AgScBa₂Si₂ in P-4m2, tetragonal; r2SCAN+rVV10; net spin moment 0.00 μB/atom